formula & space group & case & method & remark & result & experimental value \\
\hline
ordered Ba$_{0.5}$Sr$_{0.5}$Au$_2$(1 0 0) slab & Immm & t$_{film}$ = 9.5 Å & DFT-r2SCAN & - & avg. NN distance r$_{NN}$ 2.942 Å; extent of the slab's atomic coordinates along the surface normal 7.109 Å; minimum interatomic distance 2.715 Å & - \\
Sr$_2$Pd(0 0 1) slab & Pnma & t$_{film}$ = 19.3 Å & DFT-HSE06 & doubtful: it includes the strain energy of another functional's geometry & γ$_{surf}$ 0.37 J/m² & - \\
Ru5AuGa6 & Immm & (001) surface, 6.4 Å film & DFT-r2SCAN & - & avg. NN distance r$_{NN}$ 2.569 Å; extent of the slab's atomic coordinates along the surface normal 4.570 Å; minimum interatomic distance 2.516 Å & - \\
CsHSe & P2$_1$/m & - & mBEEF & doubtful: it includes the strain energy of another functional's geometry & ΔE$_f$ -0.85 eV per atom & CsHSe (Pm-3m): formation enthalpy -36.7 kcal/mol (298 K) \\
Zr$_2$N(0 0 1) slab & I4$_1$/amd & t$_{film}$ = 7.1 Å & DFT-r2SCAN & - & avg. NN distance r$_{NN}$ 2.234 Å; extent of the slab's atomic coordinates along the surface normal 4.994 Å; minimum interatomic distance 2.173 Å & - \\
MgSnGe$_2$O$_6$(0 0 1) slab & C2/c & t$_{film}$ = 5.4 Å & DFT-PBEsol & - & E$_{vac}$ − E$_{CBM}$ 3.02 eV & - \\
tetragonal Pt$_3$Al & P4/mbm & ruthenium substitutional on platinum ($\mathrm{Ru_{Pt}}$) (site 1 of 3), 1 in every 24 substituted & DFT-r2SCAN & - & lattice constant a 5.460 Å; unit cell dimension c 7.889 Å; mean dopant-site bond length (CN = 12) 2.745 Å; relative change in mean atomic volume -0.322 % & - \\
Cd$_3$InGaO$_6$ & R3m & - & MACE-MPA-0+D3(BJ) (machine-learned potential) & - & bulk elastic modulus 122 GPa & - \\
SrHBr2 & Pm & - & DFT-PBEsol & - & transverse wave speed c$_T$ in a polycrystalline solid 1.679 km s⁻¹; Debye temperature from elastic constants 189.7 K & - \\
Y$_3$Cu$_4$Si$_2$(0 0 1) slab & C2/m & t$_{film}$ = 23.0 Å & DFT-PBEsol & doubtful: the cells may differ in a second way, such as a distortion that only some of them made, so their differences needn't come from the stated change & E$_{vac}$ − E$_F$ 3.10 eV & - \\
Ta$_2$W$_2$Mo(10$\bar{1}$1) slab & R$\bar{3}$m & t$_{film}$ = 11.3 Å & DFT-HSE06 & doubtful: it includes the strain energy of another functional's geometry & γ$_{surf}$ 3.79 J/m² & - \\
Y$_8$SnSb$_3$Te$_4$ & R$\bar{3}$m & - & DFT-r2SCAN & - & ΔE$_f$ -1.48 eV per atom & - \\
ordered W$_{0.5}$Mo$_{2.5}$Al & P$\bar{4}$m2 & neutral tungsten-site vacancy ($\mathrm{V_{W}}$), 32-atom host supercell, chemical potentials taken from the elemental phases & MS0 & doubtful: it includes the strain energy of another functional's geometry & E$_f$ 3.52 eV & - \\
Ta$_3$Cr & - & (110) slab, approximately 9 Å thick, with Mo on the outermost Cr sites & DFT-PBEsol & - & calculated band-gap energy 0.00 eV & - \\
RbKPdBr$_4$ & Pmmm & neutral palladium-site vacancy ($\mathrm{V_{Pd}}$), 28-atom supercell & DD-r2SCANH & doubtful & calculated maximum gap around the Fermi energy 3.449 eV & - \\
ZnSc2Se4 & Fd-3m & - & mBJ & - & hole eff. mass (directional harmonic avg.) 0.441 m_0 & - \\
Hf$_3$VO$_8$ & C2/m & neutral interstitial hydrogen atom ($\mathrm{H_{i}}$), 36-atom host supercell, chemical potentials taken from the elemental phases & DFT-r2SCAN & - & E$_f$ -0.21 eV & - \\
Ti8Ta6Al & R-3 & - & SG4 & doubtful: it includes the strain energy of another functional's geometry & ΔE$_f$ 0.02 eV per atom & - \\
YCo2Ga2 & I4/mmm & - & v2-sregTM & - & DOS within ~0.2 eV of E$_F$ 0.574 states/eV per atom & - \\
Li$_2$TeI$_6$ & R$\bar{3}$ & 2D sheet, 1-layer & MGGAC & - & valence band maximum below the vacuum level 6.90 eV & - \\
NpIrSn & P-62m & - & DFT-HSE06 & - & DOS within ~0.4 eV of E$_F$ 0.370 states/eV per atom; spin polarisation near the Fermi level 56.98 %; largest local spin magnetic moment μ$_{spin}$ 3.121 μB & - \\
Ti$_4$In$_2$C & I4$_1$/amd & - & DFT-PBEsol & - & average volume per atom 15.9 Å³/atom & - \\
tin monoarsenide & R3m & 2D sheet, 3L & rVV10 & - & cleavage energy E$_{cl}$ 0.46 J/m² & - \\
ReAgF$_6$ & R$\bar{3}$ & iron substitutional on rhenium ($\mathrm{Fe_{Re}}$), 1 in every 4 substituted & DFT-PBEsol & doubtful: two programs disagree under PBEsol & largest local spin magnetic moment μ$_{spin}$ 3.524 μB & - \\
Au$_3$Ag$_4$In$_2$(0 0 1) slab & C2/m & t$_{film}$ = 8.2 Å & DFT-r2SCAN & - & E$_{vac}$ − E$_F$ 4.55 eV & - \\
NiIn$_2$(0 1 0) slab & Fddd & t$_{film}$ = 4.7 Å & DFT-r2SCAN & - & γ$_{surf}$ 0.87 J/m² & - \\
Sr$_3$ZnPtO$_6$ & R$\bar{3}$c & antimony substitutional on platinum ($\mathrm{Sb_{Pt}}$), 1 in every 4 substituted & DFT (LDA) & doubtful & net spin magnetization integrated over the cell 0.000 μB; largest local spin magnetic moment μ$_{spin}$ 0.000 μB & - \\
NbRh & Pmma & - & DFT-HSE06 & doubtful: it includes the strain energy of another functional's geometry & ΔE$_f$ -0.55 eV per atom & - \\
Pd$_4$Au$_3$In$_2$ & C2/m & - & SOGGA & - & ΔE$_f$ -0.37 eV per atom & - \\
AuInSb & P3m1 & neutral indium-site vacancy ($\mathrm{V_{In}}$), 27-atom host supercell, chemical potentials taken from the elemental phases & DFT (LDA) & doubtful: it includes the strain energy of another functional's geometry & E$_f$ 1.11 eV & - \\
RbK₃Na₂Li₂Te₄ & Fmm2, No. 42 & - & DFT-HSE06 & - & calculated band-gap energy 2.98 eV & - \\
Zr$_2$Sn(1 0 0) slab & P4/nmm & t$_{film}$ = 8.1 Å & DFT-HSE06 & - & E$_{vac}$ − E$_F$ 3.77 eV & - \\